First-principles data

With optB88-vdW, we obtain for Ta2NbN3 [P-6] (remark: doubtful) a density of states within about 0.2 eV of the Fermi energy of 0.109 states/eV per atom.
With DFT-PBEsol, we obtain for InGaPSb [R3m] (+1.5% uniaxial strain along [0001]) a density of states within about 0.2 eV of the Fermi energy of 0.168 states/eV per atom, an average vF of 3.953 10⁵ m/s, a strain-induced change in total energy of 1.634 meV/atom and a stress along the uniaxial loading direction (positive for tension) of 1.325 GPa.
Calculations on the lead tin selenide PbSnSe3 [#160] with DFT (LDA) yield a density of states within about 0.2 eV of the Fermi energy of 0.295 states/eV per atom.
Calculations on lanthanum titanium trioxide (LaTiO3) [#156] with LAK yield a density of states within about 0.2 eV of the Fermi energy of 0.391 states/eV per atom, a spin polarization near EF of 100 % and a max. atomic spin moment ms of 0.895 Bohr magnetons. As measured, LaTiO3 (Pnma) has an ordered moment of 0.45 μB (for Ti, 10 K, G-type antiferromagnet, powder neutron diffraction).
Calculations on intermetallic In2AgCu [#187] with DFT (LDA) yield a density of states within about 0.2 eV of the Fermi energy of 0.322 states/eV per atom and an average vF of 10.07 10⁵ m/s.
With DFT (r2SCAN), we obtain for Au3In2 [P-3m1] (+2% biaxial strain in the (0001) plane, other dimensions held) a density of states within about 0.2 eV of the Fermi energy of 0.272 states/eV per atom and an average in-plane normal stress (+ tensile, − compressive) of 3.646 GPa.
Calculations on intermetallic PtHgIn [#156] ((0001)-plane biaxial strain: -2.4%) with DFT-PBEsol yield a density of states within about 0.2 eV of the Fermi energy of 0.397 states/eV per atom and an average in-plane normal stress (+ tensile, − compressive) of -3.000 GPa.
With WC, we obtain for GeNi2Si [#25] a density of states within about 0.2 eV of the Fermi energy of 0.473 states/eV per atom and an average vF of 5.263 10⁵ m/s.